[HSE06] CuInS5Zn3 [C2221]: formation energy = -0.84 eV/atom
[r²SCAN] RhTa8 [I4/mmm]: formation energy = -0.17 eV/atom
[HSEsol] HgPb11Sn4Te16 [Cm]: formation energy = -0.37 eV/atom
[r2SCANh] Ba24CrHf5O36 [P-1]: formation energy = -3.05 eV/atom
[r²SCAN] AlNO2Zn2 [Cc]: formation energy = -1.69 eV/atom
[r²SCAN] AgBaO2 [P4/mmm]: formation energy = -1.63 eV/atom
[r2SCAN+rVV10] Bi2Ca [C2/m]: formation energy = -0.50 eV/atom
[r2SCAN+rVV10] AsCdSb [P3m1]: formation energy = 0.05 eV/atom
[r²SCAN] Sr24Hf3WO32 [P4/mmm]: formation energy = -3.08 eV/atom
[HSEsol] Cl32Mg3PbTl24 [Pm-3m]: formation energy = -1.18 eV/atom
[r2SCAN+rVV10] Cs2GeTe3 [Cmc21]: formation energy = -0.68 eV/atom
[r2SCAN+rVV10] ZrTi2Ga5 [P4/mbm]: formation energy = -0.55 eV/atom
[r²SCAN] Nb4Ru [C2/m]: formation energy = -0.15 eV/atom
[r²SCAN] β-calcium tetraborate: formation energy = -2.80 eV/atom; vs expt.: CaB4O7 (P21/c): formation enthalpy -798.8 kcal/mol, or -2.887 eV/atom (single crystal, 298 K)
[r2SCAN+rVV10] MAX-phase InNZr2: formation energy = -1.27 eV/atom
[PBEsol] BaGa3Os [Pm-3m]: formation energy = -0.40 eV/atom